With binary-encounter-Bethe (BEB) theory on Hartree-Fock orbitals with an ωB97M-V threshold, we obtain for gaseous CrO2(OEt)2 (name: diethoxodioxochromium) (remark: not checked against measurements; its ionization threshold is unsure) a total ionization cross section at an incident electron energy of 100 eV of 17.7 Å², a total ionization cross section at an incident electron energy of 200 eV of 15.1 Å², a total ionization cross section at an incident electron energy of 500 eV of 9.41 Å² and a total ionization cross section at an incident electron energy of 1000 eV of 5.85 Å². Calculations on gaseous Si(CH2SiMe3)Cl3 (name: trichloro(trimethylsilylmethyl)silane) with binary-encounter-Bethe (BEB) theory on G0W0 levels//ωB97X-D3(BJ) (remark: not checked against measurements) yield a total ionization cross section at an incident electron energy of 100 eV of 27.3 Å², a total ionization cross section at an incident electron energy of 200 eV of 21.0 Å², a total ionization cross section at an incident electron energy of 500 eV of 12.0 Å² and a total ionization cross section at an incident electron energy of 1000 eV of 7.18 Å². Calculations on gaseous AlBr3(CO) (name: tribromo(carbonyl)aluminium) with binary-encounter-Bethe (BEB) theory on G0W0 levels//ωB97X-D3(BJ) (remark: not checked against measurements) yield a total ionization cross section at an incident electron energy of 100 eV of 16.9 Å², a total ionization cross section at an incident electron energy of 200 eV of 12.8 Å², a total ionization cross section at an incident electron energy of 500 eV of 7.23 Å² and a total ionization cross section at an incident electron energy of 1000 eV of 4.32 Å². Calculations on gaseous HfCl(OH)3 (name: chlorotrihydroxohafnium) with binary-encounter-Bethe (BEB) theory on G0W0 levels//ωB97X-D3(BJ) (remark: not checked against measurements) yield a total ionization cross section at an incident electron energy of 100 eV of 13.7 Å², a total ionization cross section at an incident electron energy of 200 eV of 11.3 Å², a total ionization cross section at an incident electron energy of 500 eV of 6.81 Å² and a total ionization cross section at an incident electron energy of 1000 eV of 4.18 Å². Calculations on gaseous SnMe3(OSiH3) (name: trimethyl(siloxo)tin) with binary-encounter-Bethe (BEB) theory on G0W0 levels//ωB97X-D3(BJ) (remark: not checked against measurements) yield a total ionization cross section at an incident electron energy of 100 eV of 18.7 Å², a total ionization cross section at an incident electron energy of 200 eV of 14.5 Å², a total ionization cross section at an incident electron energy of 500 eV of 8.34 Å² and a total ionization cross section at an incident electron energy of 1000 eV of 5.01 Å². Calculations on gaseous GeMe3(OH) (name: hydroxytrimethylgermane) with binary-encounter-Bethe (BEB) theory on G0W0 levels//ωB97X-D3(BJ) (remark: not checked against measurements) yield a total ionization cross section at an incident electron energy of 100 eV of 14.6 Å², a total ionization cross section at an incident electron energy of 200 eV of 11.5 Å², a total ionization cross section at an incident electron energy of 500 eV of 6.71 Å² and a total ionization cross section at an incident electron energy of 1000 eV of 4.05 Å². Calculations on gaseous B2Cl4 (name: diboron tetrachloride) with binary-encounter-Bethe (BEB) theory on G0W0 levels//ωB97X-D3(BJ) (remark: not checked against measurements) yield a total ionization cross section at an incident electron energy of 100 eV of 15.9 Å², a total ionization cross section at an incident electron energy of 200 eV of 12.3 Å², a total ionization cross section at an incident electron energy of 500 eV of 7.01 Å² and a total ionization cross section at an incident electron energy of 1000 eV of 4.20 Å². With binary-encounter-Bethe (BEB) theory on G0W0 levels//ωB97X-D3(BJ), we obtain for gaseous C2F5I (name: pentafluoroiodoethane) (remark: not checked against measurements) a total ionization cross section at an incident electron energy of 100 eV of 13.1 Å², a total ionization cross section at an incident electron energy of 200 eV of 11.4 Å², a total ionization cross section at an incident electron energy of 500 eV of 7.24 Å² and a total ionization cross section at an incident electron energy of 1000 eV of 4.55 Å².